Simulation summary

EAM (force field) run on Ni₂Ag₃ in R-3m, No. 166 finished: lowest optical phonon at the zone centre (negative if imaginary) = 50.53 cm⁻¹
r²SCAN run on Na₂TlGaSe₆ in Cm, No. 8 finished: lowest optical phonon at the zone centre (negative if imaginary) = -26.89 cm⁻¹